Simulation summary

Compound & Space group & System & Functional & Result \\
\hline
(001) LuBiO$_4$ surface & P2/c, monoclinic & 5.4 Å thick & HISS & computed E$_g$ (direct) 3.589 eV \\
Rb2LiCrBr6 & P-3m1 & (10-10) surface, 18.9 Å film & DFT-LDA & ionization potential 5.20 eV \\